erbium-doped Hf0.5Zr0.5O2 in the polar Pca2_1 phase, Er on 6.25% of cation sites with compensating V_O on 1.56% of O sites, (001) layer under equibiaxial strain of +2%, one Hf15Zr15Er2O63 special quasi-random cell, domain-wall-free switching through Pbcm with oxygen displaced across the cation layers by DFT (PBEsol) (remark: not checked against measurements) → ferroelectric switching energy barrier 154.2 meV per formula unit, energy difference between the reversed and initial states at fixed dopant positions 3.9 meV per formula unit, spontaneous polarization Ps (half the switched charge along c) 68.6 μC/cm²
polar orthorhombic (Pca21) Hf0.5Zr0.5O2 with La on 3.12% of the cation sites and P on 3.12% of the cation sites, stress-free, one quasi-random Hf15Zr15LaPO64 cell, lowest unconstrained path found for polarization reversal in 32 formula units by DFT (PBEsol) (remark: not checked against measurements; its saddle is one of uniform reversal) → ferroelectric switching energy barrier 24.1 meV per formula unit